| Formula | Space group | Functional | DOS at the Fermi level [per eV per atom] |
|---|---|---|---|
| YZn5 | P6/mmm | DFT (r2SCAN) | 0.30 |
| tetragonal CoPdPtV | I-4m2, No. 119 | DFT (r2SCAN) | 0.51 |
| trigonal Au<sub>2</sub>PdZn<sub>7</sub> | P3m1, No. 156 | DFT (r2SCAN) | 0.28 |
| monoclinic Ni<sub>5</sub>RhTi<sub>6</sub> | C2/m, No. 12 | DFT (r2SCAN) | 0.96 |
| tetragonal AgNi<sub>2</sub>Y<sub>3</sub> | P4/mmm, No. 123 | DFT (r2SCAN) | 0.69 |
| Sc2MnAlC | P4/mmm | DFT (r2SCAN) | 0.27 |
| monoclinic Ca<sub>2</sub>Co<sub>3</sub>Fe<sub>5</sub>O<sub>24</sub>Sr<sub>6</sub> | P2, No. 3 | r²SCAN+U | 0.094 |
| tetragonal Ge<sub>2</sub>Pt<sub>7</sub>Zn | I4/mmm, No. 139 | DFT (r2SCAN) | 0.47 |
| orthorhombic Nb<sub>6</sub>PtTi | Amm2, No. 38 | DFT (r2SCAN) | 0.96 |
| monoclinic AuBi<sub>4</sub>Ni | C2/c, No. 15 | r²SCAN+rVV10 | 0.57 |
| LaRhSn3 | P2/m | DFT (r2SCAN) | 0.48 |
| rhombohedral InMgRh<sub>4</sub>Sc<sub>2</sub> | R-3m, No. 166 | DFT (r2SCAN) | 0.33 |
| Ca2Pt3Sn5 | Pnma | DFT (r2SCAN) | 0.26 |
| monoclinic MoNb<sub>3</sub>W | C2/m, No. 12 | DFT (r2SCAN) | 0.70 |
| orthorhombic AgCaO<sub>2</sub> | Cmmm, No. 65 | DFT (r2SCAN) | 0.20 |
| monoclinic CoPt | C2/m, No. 12 | DFT (r2SCAN) | 0.74 |